Simulation summary

When PdHgF6 (No. 148) (fixed NiHgF6 cell) is calculated with DFT-PBEsol, the min. optical phonon freq. at Γ (imag. as negative) is 98.43 1/cm, the mean high-frequency relative permittivity is 4.308, the polarization-averaged long-wavelength refractive index is 2.075 and the ne − no is 0.050.

We ran r2SCAN+D3(BJ)-ATM on RaZrO3 (No. 221) (remark: without LO-TO splitting) and found that its highest optical phonon frequency at Γ is 459 1/cm.

We ran DFT-PBEsol on Ga2AlP2As (No. 119) (2 GPa) (remark: without LO-TO splitting) and found that its highest optical phonon frequency at Γ is 441 1/cm.

We ran vdW-DF on Y2ScInN4 (No. 65) and found that its electron effective mass is 0.23 m_0.

When Ba3La3AlGa2Si3 (No. 5) (fixed Ca3La3AlGa2Si3 cell) is calculated with HSEsol, the theoretical electronic band gap is 0.00 eV.

When C40 CrSi2 (P6222) (+3% uniaxial strain along [11-20]) is calculated with DFT-HSE06, the theoretical electronic band gap is 1.33 eV. As measured, unstrained CrSi2 (C40 hexagonal, P6222) has a band gap of 0.35 eV (indirect).

We ran DFT-PBEsol on La4PAsBiSb (No. 10) (remark: without LO-TO splitting) and found that its highest optical phonon frequency at Γ is 209 1/cm.

When Ti3SSe5 (No. 156) is calculated with rVV10, the min. optical phonon freq. at Γ (imag. as negative) is 24.70 1/cm.